First-principles data

Crystal & Space group & Case & Theory & Remark & Result \\
\hline
Mn3Bi2YO11 (1 0 0) & Pn-3 & - & DFT (r2SCAN) & - & surface energy 1.0 J/m2 \\
B7O2N5F2 & P21 & - & r²SCAN+rVV10 & - & electron self-trapping energy 0.41 eV; depth of the self-trapped electron's level 2.27 eV \\
PaLi2Br6 (10-10) & P-31m & slab: large & the study of adsorption in HSE06+D4 (starting from r²SCAN+rVV10's structures) & - & adsorption energy of CO by HSE06+D4 -0.39 eV \\
Cd2Cu2MnTi2 & I4/mmm & - & DFT (r2SCAN) & - & shear modulus 54 GPa; Young's modulus 141 GPa \\
LiCdInO3 & Imm2 & O vacancy & a hydrogen-like model (on r²SCAN's band mass) & a hydrogen-like estimate & defect's donor level by HSE06, below the conduction-band bottom 0.01 eV \\
Pb2Cs2O3 & I213 & - & r²SCAN+rVV10 & - & volume 26 Å³/atom \\
lithium metahafnate & C2/c & - & DFT (r2SCAN) & - & bulk modulus 114 GPa \\
In8Ba5Na2Se5 (0 0 1) & I4/mmm & - & DFT (r2SCAN) & - & surface energy 0.2 J/m2 \\